Computed values

PBE0+D3(BJ) predicts that a (100)-oriented slab of SrCaTi$_2$O$_6$ (ca. 8 Å thick, outermost oxygen exchanged for sulfur) has an ionization potential of 8.16 eV.

DFT-HSE06 predicts that a sheet of Bi2Sb4Te9 has an ionization potential of 5.44 eV.

DFT-PBE gives a (100) slab of Ga$_3$PAsSb (space group Imm2, no. 44) (8.1 Å thick film) an ionization potential of 4.70 eV.

DFT-PBEsol predicts that a (001) slab of PtPdTe$_4$ (space group P2$_1$/c, no. 14) (6.6 Å thick film) has an ionization potential of 4.85 eV.